We ran r²SCAN on TiSi$_2$ (Strukturbericht C54), (113) twin boundary, Si on Ti site (one antisite atom per 0.72 nm², with a the shortest axis and c the longest) (remark: not checked against measurements; the fracture surfaces are metastable) and found that its Rice-Wang change in work of separation per antisite atom, with the antisite atom left at its as-cleaved site (negative = embrittling) is -0.43 eV, its change in the work of separation per area (antisite atom left where the cleavage finds it) is -0.10 J/m² and its free-surface segregation energy from a substitutional site in bulk TiSi2 (negative if bound) (antisite atom left where the cleavage finds it) is -2.78 eV. When Ti substituting for Si at the coincidence interface of C54 TiSi2(001) with Ti-terminated TiN(111) (antisite coverage of one per 1.38 nm², surface unit cells matched 7:19, relative rotation 4.2°, -3.1% and -3.6% strain on TiN, a < b < c setting) is calculated with RPBE (remark: the same calculation in r2SCAN missed its lab check; an idealized interface, with no sites tried inside the TiN; a lower, rearranged form isn't counted; the host has moments that may be an artifact; the interface was relaxed in a higher electronic state; the conductor would break within itself first), the per-antisite change in the ideal work of separation (Rice–Wang), TiN fracture surface, negative if embrittling is 0.95 eV. We ran RPBE on Al_Sc at the Al$_3$Sc(111)//Ru(0001) CSL interface (0.87 nm² per antisite atom, 3:13 coincidence of surface unit cells, 16.1° in-plane rotation, strain in Ru of 2.7% and 2.7%) (remark: the same calculation in r2SCAN missed its lab check; an idealized interface, with no sites tried inside the Ru; the conductor would break within itself first) and found that its Rice–Wang change in ideal work of separation per antisite atom, antisite on the Ru fracture surface (negative if embrittling) is 0.85 eV. When Ti substituting for Si at the coincidence interface of C54 TiSi2(001) with bcc Ta(110) (one antisite atom per 1.18 nm², matched at 6:15 surface cells, rotated by 10.7°, Ta strained by 1.6% and 0.2%, with a the shortest axis and c the longest) is calculated with r²SCAN (remark: this method missed its lab check; an idealized interface, with no sites tried inside the Ta; the conductor would break within itself first), the Rice–Wang change in ideal work of separation per antisite atom, antisite on the Ta fracture surface (negative if embrittling) is 2.81 eV and the change in the work of separation per area (antisite atom on the Ta fracture surface) is 0.38 J/m². When the Al_Ru substitution at the CSL Σ7 (321)[$\bar{1}$11] symmetric tilt boundary in RuAl (CsCl structure) (antisite coverage of 1 atom per 1.00 nm²) is calculated with RPBE (remark: not checked against measurements), the Rice-Wang change in work of separation per antisite atom, with the antisite atom at its most stable site on either fracture surface (negative = embrittling) is -1.06 eV. We ran GGA-PBEsol on Si substituting for Mo at the coincidence interface of tetragonal MoSi2(110) with Ti(0001) (0.71 nm² per antisite atom, 4:9 coincidence of surface unit cells, 0.1° in-plane rotation, strain in Ti of 2.8% and 2.5%) (remark: the same calculation in r2SCAN missed its lab check; an idealized interface, with no sites tried inside the Ti; a lower, rearranged form isn't counted; the conductor would break within itself first) and found that its Rice–Wang change in ideal work of separation per antisite atom, antisite on the Ti fracture surface (negative if embrittling) is 0.25 eV. When Al substituting for Ir at the Σ5 (310)[001] symmetric tilt grain boundary in CsCl-type IrAl (one antisite atom per 0.85 nm²) is calculated with r²SCAN (remark: not checked against measurements), the Rice-Wang change in work of separation per antisite atom, with the antisite atom at its most stable site on either fracture surface (negative = embrittling) is -1.51 eV, the change in the work of separation per unit area, antisite atom at its most stable site on either fracture surface is -0.28 J/m2 and the ΔE$_{seg}$^s, bulk IrAl substitutional site → most stable site on either fracture surface, antisite atom (negative if segregation is favored) is -3.18 eV. When Co substituting for Si at the coincidence interface of B20 CoSi(001) with bcc Ta(110) (1.15 nm² per antisite atom, 6:15 coincidence of surface unit cells, 1° in-plane rotation, strain in Ta of 2.7% and -3.2%) is calculated with r²SCAN (remark: this method missed its lab check; an idealized interface, with no sites tried inside the Ta; a lower structure may exist; the host has moments that may be an artifact; the interface was relaxed in a higher electronic state; the conductor would break within itself first), the per-antisite change in the ideal work of separation (Rice–Wang), CoSi fracture surface, negative if embrittling is 0.66 eV and the change in the work of separation per unit area, antisite atom on the CoSi fracture surface is 0.09 J/m2. We ran RPBE on Ni substituting for Si at the (011) twin boundary in MnP-type NiSi (one antisite atom per 0.66 nm²) (remark: not checked against measurements; a lower, rearranged form isn't counted) and found that its Rice-Wang change in work of separation per antisite atom, with the antisite atom at its most stable site on either fracture surface (negative = embrittling) is -0.12 eV. We ran RPBE on Si substituting for Ni at the Σ5 (310)[001] symmetric tilt grain boundary in fluorite NiSi$_2$ (antisite coverage of 1 atom per 0.92 nm²) (remark: not checked against measurements; the fracture surfaces are metastable; the cut leaves faces that lie above the crystal's plain ones) and found that its Rice-Wang change in work of separation per antisite atom, with the antisite atom at its most stable site on either fracture surface (negative = embrittling) is -0.74 eV. When Co substituting for Si at the coincidence interface of B20 CoSi(001) with TiN(001) (one antisite atom per 0.77 nm², matched at 4:9 surface cells, rotated by 0°, TiN strained by -2.4% and -2.4%) is calculated with GGA-PBEsol (remark: the same calculation in r2SCAN missed its lab check; an idealized interface, with no sites tried inside the TiN; the interface was relaxed in a higher electronic state), the per-antisite change in the ideal work of separation (Rice–Wang), TiN fracture surface, negative if embrittling is 4.89 eV. We ran r²SCAN on Si substituting for Co at the coincidence interface of Si-terminated CoSi2(111) with β-Si3N4(0001) (Γ = 1/0.49 nm⁻² (antisite atoms), 4:1 surface-cell registry, azimuthal rotation 0°, Si$_3$N$_4$ strained -1.2% and -1.2%) (remark: this method missed its lab check; an idealized interface, with no sites tried inside the Si3N4; the fracture surfaces are metastable) and found that its per-antisite change in the ideal work of separation (Rice–Wang), CoSi$_2$ fracture surface, negative if embrittling is -0.34 eV and its change in the work of separation per unit area, antisite atom on the CoSi$_2$ fracture surface is -0.11 J/m2. We ran GGA-PBEsol on Si substituting for Mo at the coincidence interface of tetragonal MoSi2(110) with Ti-terminated TiN(111) (one antisite atom per 0.71 nm², matched at 4:9 surface cells, rotated by 0.1°, TiN strained by 0.9% and 0.6%) (remark: the same calculation in r2SCAN missed its lab check; an idealized interface, with no sites tried inside the TiN; the conductor would break within itself first) and found that its per-antisite change in the ideal work of separation (Rice–Wang), MoSi$_2$ fracture surface, negative if embrittling is -0.55 eV. We ran RPBE on Al replacing Ni at the Σ9 (221) symmetric tilt boundary about [1$\bar{1}$0] in CsCl-type NiAl (antisite coverage of 1 atom per 0.74 nm²) (remark: not checked against measurements; the cut leaves faces that lie above the crystal's plain ones) and found that its Rice-Wang change in work of separation per antisite atom, with the antisite atom at its most stable site on either fracture surface (negative = embrittling) is -0.75 eV. We ran GGA-PBEsol on Si substituting for Ti at the metastable form of the coincidence interface of C54 TiSi2(001) with N-terminated wurtzite AlN(000-1) (antisite coverage of one per 0.79 nm², surface unit cells matched 4:9, relative rotation 0.1°, 2.5% and 1.9% strain on AlN, a < b < c setting) (remark: the same calculation in r2SCAN missed its lab check; an idealized interface, with no sites tried inside the AlN; the clean interface may be only metastable; the conductor would break within itself first) and found that its per-antisite change in the ideal work of separation (Rice–Wang), TiSi$_2$ fracture surface, negative if embrittling is -0.42 eV. When Al substituting for Ni at the coincidence interface of NiAl(110) with bcc Ta(110) (0.70 nm² per antisite atom, 2:3 coincidence of surface unit cells, 0° in-plane rotation, strain in Ta of 0.1% and 0.1%) is calculated with RPBE (remark: the same calculation in r2SCAN missed its lab check; an idealized interface, with no sites tried inside the Ta; the conductor would break within itself first), the Rice–Wang change in ideal work of separation per antisite atom, antisite on the Ta fracture surface (negative if embrittling) is -0.02 eV.